Q: What does r²SCAN+rVV10 give for a C atom (bonded to H, N and C; one of 2 alike) of intact adsorbed pyridine on clean GaN(10-10) surface (areal coverage of 1.01 per square nanometer)?
A: The carbon–hydrogen bond length is 1.09 Å, the carbon–nitrogen bond length is 1.34 Å, the carbon–carbon bond length is 1.38 Å and the vertical distance above the highest heavy atom of the adsorbate-free surface is 2.5 Å.

Task: estimate the rev-vdW-DF2 result for the SiH3–Cl bond-breaking step SiH3Cl* → SiH3* + Cl* on Si-terminated CoSi2(111) with 3.6 CO nm⁻² preadsorbed (lateral cell area: 1.12 nm²) (remark: this method missed its lab check on clean surfaces' barriers).
Answer: transition-state energy relative to the adsorbed reactant 0.80 eV, E_a of the reverse step, with the products adsorbed apart as the reference 1.21 eV, transition-state energy relative to the gas-phase reactant 0.41 eV and ΔΔE_TS (covered − clean, each vs. gas phase) -0.05 eV

Q: What does r²SCAN on r²SCAN+rVV10 geometries give for a C atom (in C5H5; bonded to H and 2 C, and to Ti of the surface; one of 5 alike) of reacted TiCp(NMe2)3 (split into C6H18N3Ti (on Si and Ti) and C5H5 (on Ti)) on clean C54-TiSi2(001) (areal coverage of 0.64 per square nanometer) (remark: the thin slab distorts; the surface is metastable, as it has a lower form; other products may be lower)?
A: The ground-state Bader charge of C is -0.21 e, the Q_Bader of C (final state, incl. core-hole charge) is -1.28 e, the adsorbate Bader electron gain in the core-hole state (overstates charge transfer) is 0.68 and the range (max − min) of C 1s shifts over like atoms in the initial-state approximation is 0.28 eV.

Task: estimate the LAK on r²SCAN geometries result for an O atom (bonded to 2 Ga and 1 Zn; 3.53 Å from the defect) at an O vacancy holding one H (charge -1; as H on metal; the missing O was bonded to 2 In, 1 Ga and 1 Zn; nearest metals Ga at 1.6 Å, In at 2.1 Å, In at 2.2 Å, Zn at 2.9 Å and Zn at 3.0 Å) in amorphous 3:2:1 indium-gallium-zinc oxide (remark: such values missed their lab check; a learned potential made the glass; it may ionize in a larger cell; metals trap two of the electrons, and in HSE06 such forms are almost never as stable as charge +1).
Answer: C_Q(¹⁷O) 5.18 MHz

Q: What does r²SCAN+rVV10 give for zinc blende BeO doped with 8.33% Zn on the cation sites (stress-free, Be44Zn4O48 SQS supercell, one configuration)?
A: The effective coordination of Be atoms is 4.0, the average length of bonds to Be is 1.651 Å, the effective coordination of Zn atoms is 4.0, the average length of bonds to Zn is 1.893 Å, the effective coordination of O atoms is 3.8 and the average length of bonds to O is 1.657 Å.

Q: What does r2SCAN give for an H atom (neighbours Zn at 1.82 Å (which has 3 O), In at 1.85 Å (4 O); nearest O at 2.33 and 2.58 Å) at an O vacancy holding one H (charge 0; as H on metal; the missing O was bonded to 2 In and 1 Ga; nearest metals In at 1.7 Å, In at 2.1 Å, Ga at 2.9 Å, Zn at 3.0 Å and Ga at 3.1 Å) in low-density amorphous InGaZnO4 (5.53 g/cm³) (remark: not checked against measurements; a learned potential made the glass; it may ionize in a larger cell; this form is never the stable one in HSE06)?
A: The Fermi contact term of the ¹H hyperfine interaction is 177 MHz, the principal ¹H hyperfine coupling constant of least magnitude is 174 MHz, the ¹H hyperfine coupling tensor principal component (intermediate in magnitude) is 175 MHz and the largest-magnitude principal value of the ¹H hyperfine tensor is 181 MHz.

Q: What does r2SCAN give for Au_i migration in zincblende GaP (space group F-43m) (path: the lowest for long-range travel, charge +1) (remark: a rival form or path lies close; not checked against measurements)?
A: The pressure derivative of the migration barrier, dE_m/dP is -0.7 Å^3, the rate of change of the diffusion barrier with equibiaxial tensile strain in the (001) plane, lowest value over orientations is -9 meV/%, the strain derivative of the migration barrier for biaxial strain in the (001) plane (tensile positive), maximum over orientations is 11 meV/%, the lower limit over orientations of the slope of hopping barrier versus tensile strain, uniaxial loading along [110] is -61 meV/% and the (∂E_m/∂ε)_max over orientations, uniaxial stress along [110], tension positive is 52 meV/%.

Task: estimate the RPBE on rescaled r²SCAN geometries result for Cl trapped at a vacancy of N in TiAlN2 (space group I41/amd) (Cl next to 3 Al and 3 Ti and 2 N) (remark: not checked against measurements; the small cell strains the interstitial, raising its energy).
Answer: binding energy E_b between the vacancy and the Cl interstitial (zero-point vibrations omitted, positive if binding is favourable) 5.67 eV and zero-point-corrected vacancy binding energy E_bind of interstitial Cl (ZPE from r2SCAN, positive when binding is favorable) 5.67 eV

Q: What does PBEsol give for the band of the torsion of OH bonded to Si (mixed with the bend of OH bonded to Hf and Si; one mode per cell) at the reacting site after the step O-H* + HfCl4 → O-HfCl3* + HCl on 4H-SiC(0001) passivated with one OH group per surface silicon (A_cell = 1.0 nm²) (remark: not checked against measurements; an idealized termination; the product may have lower forms; rough, from few k-points)?
A: The I_IR per cell (in-plane, x + y) is 57 km/mol.

Q: What does rev-vdW-DF2 give for the band of the Si-O stretch of OH bonded to Si (mixed with the bend of OH bonded to Si; motion of the slab's own bonds; 5 modes per cell) at the reacting site before the step O-H* + Si(nPr)Cl3 → O-Si(nPr)Cl2* + HCl on α-cristobalite SiO2(101) surface with 4.9 single silanol groups per nm² (A_cell = 1.6 nm²) (remark: such values missed their lab check in r2SCAN+rVV10)?
A: The intensity-weighted band center in the harmonic approximation is 894 cm^-1.

Task: estimate the harmonic transition-state theory on RPBE//rev-vdW-DF2 result for the reaction CH3CH2OH* + I* → CH3CH2O* + HI* on Mo(110) precovered with 5.3 I per nm² (lateral cell area: 1.12 nm²) (remark: the layer rearranges into a higher form than its reference, and a lower one may exist).
Answer: log10 k_fwd (s⁻¹ per site, unit coverages) at 200 °C -5.7, log10 k_fwd (s⁻¹ per site, unit coverages) at 300 °C -2.5, log10 k_fwd (s⁻¹ per site, unit coverages) at 400 °C -0.3 and log10 of the site-normalized backward rate constant in s⁻¹ at unit coverages, 300 °C 7.0

Task: estimate the r²SCAN ΔSCF on r²SCAN+rVV10 geometries result for an O atom (bonded to C, and to 2 Hf of the surface; accepting an H bond from O) of intact adsorbed CO2 on (001)-oriented monoclinic HfO2 after surface hydroxylation (7.6 × 10¹⁴ OH/cm² in bridging sites) (areal coverage of 0.95 per square nanometer) (remark: not checked against measurements; a bond of the surface opens).
Answer: O 1s XPS chemical shift referenced to the O atom bonded to C in the free CO2 molecule -4.64 eV, initial-state term of ΔE_B(O 1s) relative to O attached to C in CO2 gas -1.60 eV and O 1s BE shift due to final-state effects, referenced to O bound to C in CO2 vapor -3.04 eV

Q: What does RPBE//rev-vdW-DF2 give for the decomposition of chemisorbed or physisorbed CH2CC to surface-bound CHCC and H on Si/Ti-terminated Ti5Si3(0001) (remark: the program warned about an electronic state)?
A: The transition-state energy relative to the adsorbed reactant is 1.09 eV.

Q: What does RPBE give for a single W vacancy on WSi2(103) (C11b phase, Si/W termination) (unreconstructed surface) (remark: not checked against measurements; uses lower magnetic states in which it wasn't relaxed; this ideal face wouldn't be stable in equilibrium; may not be converged with the cell's size)?
A: The E_f^eff at 300 °C (relative to stoichiometric bulk) is -0.79 eV.

Task: estimate the r2SCAN result for CuBe (space group Pm-3m) (in tension along [111], other stresses relaxed).
Answer: Young's modulus E in the linear elastic regime 322 GPa

Q: What does rev-vdW-DF2 give for the band of the rock of CH3 bonded to N (the highest in wavenumber of 3 such; 3 modes per cell) at the reacting site after the step HfCp(NMe2)3 → Hf(C5H5)(NMe2)2* + NMe2* on bare Si(100), with buckled dimers (p(2×2)) (1.2 nm² cell) (remark: the product may have lower forms)?
A: The intensity-weighted band center in the harmonic approximation is 1207 cm^-1.